First-principles data

- In2SiS [R3m]: HSE03 calculated energy band gap 0.00 eV
- GaAl3Sb4 [Pmm2], at 8 GPa: PBEsol (remark: doubtful: the k-mesh, or the interpolation on it, may be too coarse) N(E) within ~0.2 eV of EF 0.461 states/eV per atom
- SiGe [Imm2, No. 44]: GFN1-xTB (tight binding) calculated smallest valence-to-conduction band gap at the same k-point 0.283 eV
- ReMoS2Te2 [Pmn2_1, No. 31]: rev-vdW-DF2 volume per atom 21.5 Å³/atom
- AgCo3 [Pmmm, No. 47], biaxially strained by +3% in the (001) plane: PBE total magnetic moment per atom 1.27 μB/atom
- Bi2W3Zr3 [R32, No. 155]: r2SCAN N(E) within ~0.2 eV of EF 0.433 states/eV per atom
- Sn4Ni [Ccce, No. 68]: MACE-MPA-0 (machine-learned potential) formation energy -0.11 eV atom⁻¹
- Fe2Sr3O5Br2 [I4/mmm, No. 139]: PBEsol formation energy -2.16 eV atom⁻¹
- Sn2Zn3Ag3 [Pm, No. 6]: MACE-MPA-0 (machine-learned potential) lowest Γ-point phonon frequency excluding acoustic modes (imaginary reported as negative) 35.02 1/cm
- SiCO4 [C222_1, No. 20], uniaxially strained by -2.4% along [001]: MACE-MPA-0 (machine-learned potential) E(ε) − E(0) 1.659 meV/atom, uniaxial tensile stress (negative in compression) -2.100 GPa
- anatase-type SnO2 [I41/amd], on the lattice of ZrO2: PBE lowest Γ-point phonon frequency excluding acoustic modes (imaginary reported as negative) 138.8 1/cm
- SiO2 [P6_222, No. 180], uniaxially strained by -1.5% along [0001]: LDA E(ε) − E(0) 0.811 meV/atom, uniaxial tensile stress (negative in compression) -1.221 GPa
- Sn3S4Se2, two-dimensional crystal, uniaxial strain of -0.75% in the sheet plane, transverse to the shortest primitive vector: PBE+D3 me* 0.34 m_e
- WSbCl [P-6m2, No. 187]: LDA volume per atom 19.9 Å³/atom
- Al6P3As2Sb [P3m1, No. 156]: PW91 volume per atom 23.5 Å³/atom
- Sn4Ge3Si3 [Imm2], +0.75% uniaxial strain along [001]: PBEsol (remark: doubtful) N(E) within ~0.2 eV of EF 0.085 states/eV per atom
- GeC2O6 [C222, No. 21]: PBE volume per atom 10.7 Å³/atom
- CuAu-ordered GaAlAs2, uniaxially strained by -0.5% along [100]: LDA E(ε) − E(0) 0.208 meV/atom, uniaxial tensile stress (negative in compression) -0.586 GPa
- TiHfSi2 [Pmmm, No. 47]: PBEsol volume per atom 15.5 Å³/atom
- Sn2Cu3Ni3 [R-3m, No. 166], at 16 gigapascals: PBE relative volume variation -8.809 %
- GeSnO3 [Amm2, No. 38]: PBE me* 0.36 m_e
- HgNiLaSi [Cmmm, No. 65]: revPBE calculated energy band gap 0.00 eV
- LiBiF4 [R-3m]: PET-MAD-S 1.6+D3(BJ) (machine-learned potential) C44 30.03 GPa, isotropic Poisson ratio (VRH) 0.333, vL (polycrystal) 3.601 km s⁻¹, transverse sound velocity vt of the polycrystalline aggregate 1.803 km s⁻¹, Debye temperature derived from elastic moduli 253.4 K
- rhombohedral NbNaO3 [R3c, No. 161], uniaxially strained by -1.5% along [0001]: PBE (remark: doubtful) hole effective mass (harmonic mean over directions) 3.107 m_e